| formula | space group | theory | result |
|---|---|---|---|
| Ti2V2Al3 | Cmmm | DFT (r2SCAN) | avg. Bader charge (Ti) 0.77 e; avg. Bader charge (V) -0.08 e; avg. Bader charge (Al) -0.46 e |
| ZrTi2Pt4Sb4 | I-42m | r2SCAN shifted to the HSE06 gap | n(0) 3.89; high-frequency relative permittivity 15.1; n(589 nm) 5.34; double refraction at long wavelengths 0.061; birefringence at a wavelength of 589 nm 0.073; energy at which direct absorption first reaches 1 per micrometre 2.02 eV |